Within DFT-HSE06, K2MgTiTe4 (space group I-42m) is found to have a volume of 34 Å3/atom.
Within PBEsol+D3(BJ), MgP4O8 (space group P-1) is found to have a calculated bandgap of 0.9 eV.
Within DFT-PBEsol, CaTl2SiSe4 (space group I-42m) is found to have a volume of 27 Å3/atom.
Within MACE-MPA-0+D3(BJ) (machine-learned potential), caesium lead bromide (CsPbBr3) (space group R-3c) (+1.5% biaxial strain in the (0001) plane) (remark: without LO-TO splitting) is found to have a highest phonon wavenumber at q = 0 (without LO–TO splitting) of 150 cm-1.
Within DFT-HSE06, K2ZnGeCl6 (space group R3) (remark: doubtful: two programs disagree under PBEsol) is found to have a volume of 34 Å3/atom.
Within DFT-r2SCAN, Pd3Zn (space group Pm-3m) (+0.75% biaxial strain in the (001) plane) is found to have a softest optical mode frequency at q = 0 (negative if unstable) of 128.2 cm-1.
LaNi2Ag3 (space group P6/mmm) was studied in OFR2, where its volume equals 18 Å3/atom.
Within evGW@r2SCAN, LiBiS2 (space group R-3m) (-0.75% biaxial strain in the (0001) plane) is found to have a calculated bandgap of 2.3 eV.
Hf3Cu (space group P4/mmm) was studied in DFT-r2SCAN, where its D(E) averaged from about 0.2 eV below to about 0.2 eV above EF equals 0.773 states/eV per atom, its ⟨vF⟩ equals 2.686 10⁵ m/s, its orientationally averaged unscreened plasma frequency equals 2.900 eV, its unscreened plasma energy in the basal plane equals 3.184 eV, its c-axis unscreened plasma energy equals 2.228 eV and its direction-averaged ρλ equals 21.03 10⁻¹⁶ Ω m².
Within DFT-PBEsol, InFeB2O6 (space group R-3) (-2% uniaxial strain along [11-20]) (remark: not the ground state) is found to have a calculated bandgap of 0.6 eV.
Within HSE06+BSE, lutetium disilicate (Lu2Si2O7) (space group C2/m) (+3% biaxial strain in the (100) plane, other dimensions held) is found to have a n(589 nm) with excitonic effects of 1.843. Experiment gives Lu2Si2O7 (C2/m) a refractive index of 1.74 (Ce-doped).
Within WC, Ru3AuAl4 (space group Pmmm) is found to have a D(E) averaged from about 0.2 eV below to about 0.2 eV above EF of 0.219 states/eV per atom.
Within PBEsol+U, Nd3SrN (space group Pm-3m) is found to have a D(E) averaged from about 0.2 eV below to about 0.2 eV above EF of 1.126 states/eV per atom, a spin polarization around the Fermi energy of -20.36 % and a max. atomic spin moment ms of 3.034 μB.
In3GaAsSb3 (space group R3m) was studied in HISS (remark: doubtful: the gap is so narrow that the bands may be inverted), where its CBM effective mass equals 0.03 mₑ.
Within DFT-r2SCAN, KPtO6I (space group P312) is found to have a formation energy per atom of -0.8 eV atom⁻¹.
Within DFT-r2SCAN, Ba2PbS3 (space group P-3m1) is found to have a calculated bandgap of 2.4 eV.